[DFT (r2SCAN)] Rb3CuO2 [#14]: wavenumber of the highest-lying longitudinal polar phonon = 658 1/cm